DFT results

gas-phase protolysis Pt(MeCp)(CH3)2(NH2) + NH3 → Pt(MeCp)(CH3)(NH2)2 + CH4 by ωB97X-D3(BJ) -> entropy of reaction at 298 K and 1 bar -12.8 J/(mol K), change in zero-point energy on reaction -0.6 kJ/mol
AlH(CH3) adsorbed on the Al-terminated (110) face of Al3Ti after preadsorption of 3.6 CH3CH(CH3)O species per nm², 1.4 nm² cell by RPBE//rev-vdW-DF2 (remark: the same calculation in rev-vdW-DF2 missed its lab check on clean surfaces; the layer rearranges into a higher form than its reference, and a lower one may exist) -> reaction energy for formation from Al(s) and CH4(g) 0.39 eV, change in E_ads with respect to the pristine surface (positive = less strongly bound) 0.23 eV
non-crystalline Al3O3N, one Ne atom, at one cell's lowest site, centred 2.51 Å from the nearest atom of the undisturbed glass, closest contact Ne to O 2.61 Å by PBE0-D3(BJ) on r2SCAN+rVV10 geometries (remark: not checked against measurements; a learned potential made the glass) -> solution energy (relative to the free gas, negative if bound) 0.25 eV
monoclinic InGaZnO4 (IGZO) in P2/m, Vac_O–Vac_O complex, Ga and Zn ordered in rows, charge +1, spin 1/2, on the O site with 3 In and 1 Zn at a mean 2.12 Å and the O site with 3 In and 1 Zn at a mean 2.12 Å, about C2h symmetry, nucleus: O with 2 Ga at 1.90 to 1.91 Å and 1 Zn at 1.95 Å, 3.21 Å from the atom with the most spin, mean of 2 alike by DD-PBE0 on HSE06 geometries (remark: this charge is never the stable one) -> a_iso(¹⁷O) -23.6 MHz, A_dip(¹⁷O) (A∥ = A_iso + 2A_dip) -3.01 MHz, e²qQ/h for ¹⁷O 5.61 MHz, net unpaired spin inside the atomic Voronoi polyhedron 0.024 electrons
CHCHCHC(a) → CCHCHC(a) + H(a) on the Rh(100) facet by r2SCAN+rVV10//rev-vdW-DF2 (remark: the same calculation in rev-vdW-DF2 missed its lab check) -> activation energy (E_a) relative to the adsorbed reactant state 0.28 eV
a shorted capacitor of polar (Pca21) ZrO2 (001) between Mo(110) electrodes, 8 cation planes thick, bcc Mo strained to fit the film, abrupt single-domain model, polarization counted from cubic fluorite, with 1/2 O removed for each outermost cation at its top interface, polarized toward the top interface by RPBE on r2SCAN+rVV10 geometries (remark: the same calculation in HSE06 missed its lab check) -> conduction-band offset from the electrode Fermi level (P away from the interface) 1.21 eV, Schottky barrier for electrons Φ_Bn (P toward the contact) 0.90 eV, hole injection barrier at the electrode from which the polarization points away 2.76 eV, p-type SBH (polarization into the interface) 3.06 eV
third transition state in the aqueous cleavage of the Si-Si bond of Si(OH)3-SiH(SiH3)2 (a cluster model of silicon) by HF, 3 further explicit waters, etchant at 1 mol/L, associative path; at this point: H transfer by B3LYP-D4/C-PCM -> Si(central)–Si(leaving) bond length 4.279 Å, imaginary frequency (absolute value) 830 cm^-1
amorphous In-Ga oxide (In:Ga = 1:2), Ga atom (neighbours O at 1.83, 1.89 and 1.90 Å; H at 1.57 Å; nearest metal Ga at 3.12 Å; 1.57 Å from the defect) at interstitial H (charge -1; as H on metal; nearest metals Ga at 1.6 Å, Ga at 2.2 Å, Ga at 2.6 Å, In at 2.8 Å and Ga at 3.1 Å) by r2SCAN (remark: such values missed their lab check; a learned potential made the glass; usually not the lowest form at this charge) -> gallium-71 quadrupolar coupling C_Q 18.6 MHz, asymmetry η_Q of the quadrupole coupling tensor 0.12